DFT results

According to MACE-MPA-0 (machine-learned potential), orthorhombic Cd2ZnTe3 (space group Cmc21) has a bulk modulus of 38 GPa.
According to PET-OMat-S (machine-learned potential), orthorhombic Cd2Hg2ZnS5 (space group Imm2) has a bulk modulus of 54 GPa.
According to PET-OMat-S (machine-learned potential), InGaSb2 (space group Cm) has a bulk modulus of 39 GPa.
At the SevenNet-l3i5 (machine-learned potential) level, trigonal ScHf3ZrAlN2 (space group P3m1) shows a bulk modulus of 127 GPa.
According to PBEsol, orthorhombic Ti2N2O (space group Cmc21) has a bulk modulus of 102 GPa.
According to MACE-MPA-0+D3(BJ) (machine-learned potential), trigonal HgZn2S2Se (space group P3m1) has a bulk modulus of 63 GPa.
At the rigid-ion Morse (force field) level, LiCuAl10O16 (space group P2/m) shows a bulk modulus of 248 GPa.
At the PBEsol level, MgCdSnGeO6 (space group R3) shows a bulk modulus of 178 GPa.